Calculated properties

Task: estimate the r2SCAN+rVV10 result for the reaction Al-O + NH3 → Al-NH2 + H-O of one molecule with one Al-O bond in amorphous Al2SiO5 (at the bond with the lowest transition state found) (remark: barely checked against measurements; a learned potential made the glass; probably about 0.2 eV too low, to judge by coupled cluster on molecules; the search is unsure in glasses with a metal; the attacked bond doesn't fully break; includes the molecule's move from another atom, where it may react more easily).
Answer: activation barrier (from the molecule's lowest state beside the bond) 1.41 eV

Task: estimate the rev-vdW-DF2//r2SCAN+rVV10 result for the reaction O-VO(OiPr)2* → O-VHO(OiPr)* + Me2C=O (β-hydride elimination; following O-H* + VO(OiPr)3 → O-VO(OiPr)2* + iPrOH; the grafted V is bonded to one O of the surface) on α-cristobalite SiO$_2$(101) terminated by 4.9 non-geminal single silanol groups per nm² (periodic surface cell, 1.63 nm²) (remark: not checked against measurements).
Answer: activation barrier 1.97 eV, reverse barrier (from the adsorbed products) 0.31 eV and overall barrier (largest rise from any state to a later one, desorption included) 2.44 eV

Task: estimate the RPBE//r2SCAN+rVV10 result for the etch step *AlCl2 + HCl(g) → *AlCl2-Cl + H (on 1 O) (HCl splitting its H-Cl bond; once the site has reacted with 2 HCl) on clean amorphous Al$_2$O$_3$ surface (at a site with one Al that starts bonded to O at 1.84, O at 1.87, O at 1.90, Cl at 2.12 and Cl at 2.39 Å, 1.11 nm² cell) (remark: not checked against measurements; a barrierless path may exist; a higher saddle may lie on the way; a lower path may exist; one patch of a glass that a learned potential made).
Answer: activation barrier (from the adsorbed state) 0.58 eV, transition-state energy (relative to the separated reactants) 0.20 eV and reverse barrier 0.95 eV

Q: What does RPBE//r2SCAN+rVV10 give for the etch step *RuO2Cl + *Cl → RuO2Cl2(g) (the Ru is an adatom, and takes Cl from the terrace) on Cl-covered Ru(10-10) (6.5 Cl atoms per nm² on the terrace) (0.92 nm^2 surface supercell) (remark: not checked against measurements; a higher saddle may lie on the way; its electronic state is in doubt; r2SCAN+rVV10's magnetism here may be an artefact; the saddle may be that of another motion)?
A: The activation barrier is 0.96 eV and the overall barrier (largest rise from any state to a later one, desorption included) is 2.95 eV.